First-principles data

| compound | symmetry | system | functional | result |
|---|---|---|---|---|
| BaBe13 | Fm-3c | - | PBEsol | formation energy from the elements 0.0 eV/atom |
| Ca5MnO6 | C2/m | - | r2SCAN+U | formation energy from the elements -3.1 eV/atom |
| Rh4Zn3Sn | P4/mmm | - | r2SCAN | V/N 14 Å3/atom |
| RbAgCd2 | R3m | - | vdW-DF3-opt2 | formation energy from the elements 0.0 eV/atom |
| YZr3N4 | Cmmm | spin-orbit: if heavy | r2SCAN | minimum over directions of the phonon-limited resistivity ρ at 300 K (r2SCAN, with SOC correction if any) 17.21 μΩ·cm; resistivity anisotropy ρ_max/ρ_min (r2SCAN, with any spin-orbit correction) 1.05; phonon-limited resistivity at 77 K from the Ziman formula (r2SCAN, including any spin-orbit correction) 1.54 μΩ·cm; r2SCAN phonon-limited temperature coefficient of resistivity α at 300 K with any correction for spin-orbit coupling 0.434 % per K; Drude relaxation time at 300 K (r2SCAN, with any spin-orbit correction) 6.0 fs; r²SCAN intraband plasma frequency with spin-orbit coupling correction, if any 6.81 eV |
| Ba3Zn2As4 | C2/m | - | r2SCAN+rVV10, from the Fermi surface | average plasma frequency 0.97 eV |
| Ti2GeC MAX phase | - | - | phonons alone in r2SCAN, at 300 K | electronic mean free path ℓ at T = 300 K from r²SCAN, with any spin–orbit coupling correction included 7.5 nm; phonon-limited electrical resistivity at 300 K (r2SCAN, including any spin-orbit correction) 18.41 μΩ·cm |
| Y3SiTe2 | Immm | - | r2SCAN+rVV10 | formation energy from the elements -1.4 eV/atom |